Computed values

With spin-polarised G₀W₀@HSE06, we obtain for W$_{2}$CoLa$_{2}$Sr$_{2}$O$_{12}$ in R$\bar{3}$m, No. 166 a margin from the conduction edge up to the lowest empty d level by G0W0 from HSE06 of 0.00 eV.
With spin-polarised G₀W₀@HSE06, we obtain for Rb2NaCrF6 in Fm-3m a margin from the conduction edge up to the lowest empty d level by G0W0 from HSE06 of 0.00 eV.
Calculations on GeVO4 in I41md with spin-polarised G₀W₀@HSE06 yield a margin from the conduction edge up to the lowest empty d level by G0W0 from HSE06 of 0.00 eV.
With spin-polarised G₀W₀@HSE06, we obtain for pyrophanite (MnTiO3) in R-3 a margin from the conduction edge up to the lowest empty d level by G0W0 from HSE06 of 0.00 eV.
With spin-polarised G₀W₀@HSE06, we obtain for hexagonal CoO a margin from the conduction edge up to the lowest empty d level by G0W0 from HSE06 of 1.71 eV.
Calculations on AlCrCl6 in C2 with spin-polarised G₀W₀@HSE06 yield a margin from the conduction edge up to the lowest empty d level by G0W0 from HSE06 of 0.00 eV.
With spin-polarised G₀W₀@HSE06, we obtain for inverse spinel Fe$_{2}$NiO$_{4}$ in Imma, No. 74 a margin from the conduction edge up to the lowest empty d level by G0W0 from HSE06 of 0.00 eV.
Calculations on CrHfF6 in I4/mmm with spin-polarised G₀W₀@HSE06 yield a margin from the conduction edge up to the lowest empty d level by G0W0 from HSE06 of 0.49 eV.
Calculations on V$_{4}$MgO$_{10}$ in Amm2, No. 38 (start: HSE06) with spin-polarised G₀W₀@HSE06 yield a margin from the conduction edge up to the lowest empty d level by G0W0 from HSE06 of 0.00 eV.
With spin-polarised G₀W₀@HSE06, we obtain for TiV2O4 in Cmmm (start: HSE06) a margin from the conduction edge up to the lowest empty d level by G0W0 from HSE06 of 0.00 eV.
With spin-polarised G₀W₀@HSE06, we obtain for cobalt blue (Al$_{2}$CoO$_{4}$) a margin from the conduction edge up to the lowest empty d level by G0W0 from HSE06 of 0.51 eV.
Calculations on Cr$_{4}$FeMgO$_{8}$ in F$\bar{4}$3m, No. 216 with spin-polarised G₀W₀@HSE06 yield a margin from the conduction edge up to the lowest empty d level by G0W0 from HSE06 of 0.00 eV.